the gas-phase dissociation SiMe2(NH2) → SiMe(NH2) + CH3
functional: ωB97M-V//ωB97X-D3(BJ)
remark: not checked against measurements
dissociation energy at 0 K: 1.97 eV

the gas-phase dissociation GeF3(NH2) → GeF2(NH2) + F
functional: B2GP-PLYP-D3(BJ)//ωB97X-D3(BJ)
remark: not checked against measurements
dissociation energy at 0 K: 5.36 eV

gas-phase dissociation SiF4(NMe3) → SiF4 + NMe3
functional: r2SCAN-D4//ωB97X-D3(BJ)
remark: not checked against measurements
dissociation energy at 0 K: 0.53 eV

gas-phase dissociation HfCpH3 → HfCpH2 + H
functional: CCSD(T)//ωB97X-D3(BJ)
remark: not checked against measurements
dissociation energy at 0 K: 3.36 eV

the gas-phase dissociation CF2ClBr → CF2Cl + Br
functional: CCSD(T)//ωB97X-D3(BJ)
remark: not checked against measurements
dissociation energy at 0 K: 2.74 eV

the gas-phase dissociation MoCl5(NHtBu) → MoCl4(NHtBu) + Cl
functional: PBE0-D3(BJ)//ωB97X-D3(BJ)
remark: not checked against measurements; the neutral has a lower form
dissociation energy at 0 K: 1.21 eV

gas-phase dissociation AsH2(OMe) → AsH(OMe) + H
functional: B2GP-PLYP-D3(BJ)//ωB97X-D3(BJ)
remark: not checked against measurements
dissociation energy at 0 K: 2.88 eV

gas-phase CoCl2(C2H4) fragmentation yielding CoCl2 and C2H4
functional: PBE0-D3(BJ)//ωB97X-D3(BJ)
remark: not checked against measurements
dissociation energy at 0 K: 0.60 eV

dissociation of SbF2Cl into SbF2 and Cl in the gas phase
functional: B2GP-PLYP-D3(BJ)//ωB97X-D3(BJ)
remark: not checked against measurements
dissociation energy at 0 K: 3.57 eV

dissociation of IrF3Cl into IrF3 and Cl in the gas phase
functional: r2SCAN-D4//ωB97X-D3(BJ)
remark: not checked against measurements
dissociation energy at 0 K: 3.35 eV

reaction Ag(CO)(g) → Ag(g) + CO(g)
functional: r2SCAN-D4//ωB97X-D3(BJ)
remark: not checked against measurements
dissociation energy at 0 K: 0.19 eV

gas-phase dissociation GeMe3(NC4H8) → GeMe2(NC4H8) + CH3, ligand: pyrrolidino
functional: ωB97M-V//ωB97X-D3(BJ)
remark: not checked against measurements
dissociation energy at 0 K: 3.32 eV